Calculated properties

Al3GaP4 (P-43m), substitutional silicon impurity at the gallium site, ordered alloy, under the most favorable growth conditions for the defect, Δμ_Si = -0.25 eV and Δμ_Ga = -0.94 eV relative to the elemental phases by r2SCAN with HSE06 band edges + a hydrogenic model with r2SCAN's band mass (remark: not checked against measurements) → formation energy at the VBM for charge state 0 0.98 eV
α-AlF3 (R-3c), substitutional oxygen impurity at the fluorine site, best-case growth conditions for incorporation, μ_O = -1.1 eV and μ_F = -2.96 eV with the elemental standard states as zero by r2SCAN with HSE06 band edges (remark: an unsure finite-size correction; not checked against measurements) → formation energy at the VBM for charge state +2 0.12 eV
AlInP2 (P-4m2), substitutional hafnium impurity at the aluminum site, best-case growth conditions for incorporation, μ_Hf = -2.71 eV and μ_Al = -1.33 eV with the elemental standard states as zero by r2SCAN with HSE06 band edges (remark: not checked against measurements) → formation energy at the VBM for charge state +1 0.72 eV, formation energy at the VBM for charge state -1 4.73 eV, formation energy for E_F in the middle of the band gap 1.85 eV
InSb, substitutional strontium impurity at the indium site, Δμ_Sr = 0 eV, Δμ_In = 0 eV, relative to the elemental phases by r2SCAN+rVV10 with HSE06 band edges (remark: an unsure finite-size correction; not converged with the cell's size; not checked against measurements) → formation energy at the VBM for charge state +1 0.18 eV
Al8As7Sb (F-43m), interstitial chromium atom, atomically ordered alloy, growth limit most favourable to defect formation, chromium chemical potential of -0.11 eV measured from the element by r2SCAN with HSE06 band edges (remark: a lower state may be missing; not checked against measurements) → formation energy at the VBM for charge state +2 0.72 eV, formation energy at the VBM for charge state +1 0.79 eV, formation energy for E_F in the middle of the band gap 1.62 eV
Al7GaN8 (Cm), substitutional rhenium impurity at the gallium site, ordered alloy, under the most favorable growth conditions for the defect, Δμ_Re = 0 eV and Δμ_Ga = -0.27 eV relative to the elemental phases by r2SCAN with HSE06 band edges (remark: an unsure finite-size correction; not checked against measurements) → formation energy at the VBM for charge state +4 -1.38 eV, formation energy at the VBM for charge state +3 -1.25 eV, formation energy at the VBM for charge state -3 19.82 eV, formation energy at the VBM for charge state -4 25.60 eV
MgSe2Zn (P-4m2), interstitial phosphorus atom, atomically ordered alloy, growth limit most favourable to defect formation, phosphorus chemical potential of 0 eV measured from the element by r2SCAN+rVV10 with HSE06 band edges (remark: a lower state may be missing; the guest may have taken a host atom's site; an unsure finite-size correction; not checked against measurements) → formation energy at the VBM for charge state +3 0.70 eV
zircon-type O4SiZr, interstitial arsenic atom, optimal growth conditions for doping, As at 0 eV on a chemical-potential scale where the pure element is 0 by r2SCAN with HSE06 band edges (remark: a lower state may be missing; an unsure finite-size correction; not checked against measurements) → formation energy at the VBM for charge state +5 -6.34 eV, formation energy at the VBM for charge state +4 -4.31 eV, formation energy at the VBM for charge state -5 35.93 eV
PbZrO3 (Pbam), Co on Pb's site, on the 4g site with 4 O neighbours at a mean 2.50 Å, in the growth that favours it most, with chemical potentials relative to the elements of 0 eV for Co and -0.06 eV for Pb by r2SCAN with HSE06 band edges (remark: not checked against measurements) → formation energy at the VBM for charge state +4 -1.61 eV, formation energy at the VBM for charge state +3 -1.25 eV, formation energy at the VBM for charge state +2 -0.60 eV, formation energy at the VBM for charge state +1 -0.19 eV, formation energy at the VBM for charge state 0 1.41 eV, formation energy at the VBM for charge state -1 3.78 eV
In3AlAs4 (P-43m), Bi on As's site, an ordered alloy, in the growth that favours it most, with chemical potentials relative to the elements of 0 eV for Bi and -0.64 eV for As by r2SCAN+rVV10 with HSE06 band edges (remark: not converged with the cell's size; not checked against measurements) → formation energy at the VBM for charge state +1 0.68 eV
Al4AsSb3 (P-43m), interstitial magnesium atom, atomically ordered alloy, growth limit most favourable to defect formation, magnesium chemical potential of -0.5 eV measured from the element by r2SCAN+rVV10 with HSE06 band edges (remark: a lower state may be missing; not checked against measurements) → formation energy at the VBM for charge state +2 -0.28 eV, formation energy at the VBM for charge state +1 0.68 eV, formation energy for E_F in the middle of the band gap 1.15 eV
Al7BN8 (Cm), Gd on B's site, an ordered alloy, in the growth that favours it most, with chemical potentials relative to the elements of -1.4 eV for Gd and -0.47 eV for B by r2SCAN with HSE06 band edges (remark: the host itself is unstable; the chemical potentials are unsure; not converged with the cell's size; the guest's 4f shell is frozen; not checked against measurements) → formation energy at the VBM for charge state 0 -0.88 eV, formation energy for E_F in the middle of the band gap -0.88 eV
MgSe8Zn7 (F-43m), substitutional copper impurity at the magnesium site, ordered alloy, under the most favorable growth conditions for the defect, Δμ_Cu = -0.15 eV and Δμ_Mg = -2.69 eV relative to the elemental phases by r2SCAN with HSE06 band edges (remark: not checked against measurements) → formation energy at the VBM for charge state -1 1.43 eV
InAl3As4 (P-43m), Sc on Al's site, an ordered alloy, in the growth that favours it most, with chemical potentials relative to the elements of -3.19 eV for Sc and -1.25 eV for Al by r2SCAN with HSE06 band edges (remark: the defect may not keep this charge in a larger cell; not checked against measurements) → formation energy at the VBM for charge state -2 6.51 eV
rhombohedral Sb2Te3, interstitial gold atom, with Δμ_Au = 0 eV relative to the elemental phase by r2SCAN+rVV10 with HSE06 band edges (remark: an unsure finite-size correction; a lower state may be missing; not checked against measurements) → formation energy at the VBM for charge state +1 0.83 eV, formation energy at the VBM for charge state -1 1.43 eV, formation energy for E_F in the middle of the band gap 1.04 eV
B4C (Cm), substitutional bismuth impurity at the carbon site, substitutional 2a site bonded to 6 B, mean bond length at the site 1.74 Å, chemical-potential limit that minimises the formation energy, μ_Bi − μ_Bi(elemental) = 0 eV, μ_C − μ_C(elemental) = -0.55 eV by r2SCAN with HSE06 band edges (remark: not converged with the cell's size; the defect may not keep this charge in a larger cell; not checked against measurements) → formation energy at the VBM for charge state +2 6.78 eV
BiSbTe3 (P2/m), interstitial Pd, an ordered alloy, in the growth that favours it most, with chemical potentials relative to the elements of -0.87 eV for Pd by r2SCAN+rVV10 with HSE06 band edges (remark: an unsure finite-size correction; a lower state may be missing; the defect may not keep this charge in a larger cell; not checked against measurements) → formation energy at the VBM for charge state +4 1.93 eV, formation energy at the VBM for charge state +3 1.79 eV, formation energy at the VBM for charge state +1 1.30 eV
3C-CSi, interstitial molybdenum atom, optimal growth conditions for doping, Mo at -0.3 eV on a chemical-potential scale where the pure element is 0 by r2SCAN with HSE06 band edges (remark: a lower state may be missing; not checked against measurements) → formation energy at the VBM for charge state -1 12.80 eV
zinc blende AlP (F-43m), substitutional platinum impurity at the aluminum site, best-case growth conditions for incorporation, μ_Pt = -1.29 eV and μ_Al = -0.95 eV with the elemental standard states as zero by r2SCAN with HSE06 band edges (remark: not checked against measurements) → formation energy at the VBM for charge state +2 1.91 eV, formation energy at the VBM for charge state +1 2.12 eV, formation energy at the VBM for charge state 0 2.98 eV, formation energy at the VBM for charge state -1 4.29 eV, formation energy at the VBM for charge state -2 6.51 eV, formation energy for E_F in the middle of the band gap 2.98 eV
GaN, substitutional boron impurity at the gallium site, best-case growth conditions for incorporation, μ_B = -1.45 eV and μ_Ga = 0 eV with the elemental standard states as zero by r2SCAN with HSE06 band edges + a polaron self-interaction correction (remark: not checked against measurements) → formation energy at the VBM for charge state +1 1.93 eV
orthorhombic GeSe, substitutional strontium impurity at the germanium site, best-case growth conditions for incorporation, μ_Sr = -4.48 eV and μ_Ge = 0 eV with the elemental standard states as zero by r2SCAN+rVV10 with HSE06 band edges (remark: not checked against measurements) → formation energy at the VBM for charge state 0 0.68 eV, formation energy for E_F in the middle of the band gap 0.68 eV
CdMg3Te4 (P-43m), substitutional erbium impurity at the magnesium site, ordered alloy, Er and Mg chemical potentials of 0 and 0 eV, respectively, referenced to the pure elements by r2SCAN+rVV10 with HSE06 band edges (remark: the guest's 4f shell is frozen; not checked against measurements) → formation energy at the VBM for charge state +1 -1.95 eV, formation energy at the VBM for charge state -1 3.05 eV, formation energy at the VBM for charge state -2 6.41 eV, formation energy at the VBM for charge state -3 9.24 eV, formation energy for E_F in the middle of the band gap -0.57 eV
2H-MoSe2 (P63/mmc), substitutional scandium impurity at the molybdenum site, best-case growth conditions for incorporation, μ_Sc = -4.95 eV and μ_Mo = -2.27 eV with the elemental standard states as zero by r2SCAN+rVV10 with HSE06 band edges (remark: not checked against measurements) → formation energy at the VBM for charge state 0 2.48 eV, formation energy at the VBM for charge state -1 2.82 eV, formation energy at the VBM for charge state -2 3.62 eV, formation energy at the VBM for charge state -3 4.92 eV, formation energy for E_F in the middle of the band gap 2.12 eV
Al7N8Sc (Cm), substitutional cadmium impurity at the aluminum site, ordered alloy structure, 2a position with 4 bonds to N averaging 1.91 Å in the host, growth conditions minimizing the defect formation energy, μ − μ(element) = 0 eV for Cd and -2.23 eV for Al by r2SCAN with HSE06 band edges (remark: the host itself is unstable; the chemical potentials are unsure; not converged with the cell's size; not checked against measurements) → formation energy at the VBM for charge state +1 4.39 eV, formation energy at the VBM for charge state 0 3.70 eV, formation energy at the VBM for charge state -1 4.89 eV, formation energy at the VBM for charge state -2 10.68 eV, formation energy for E_F in the middle of the band gap 2.22 eV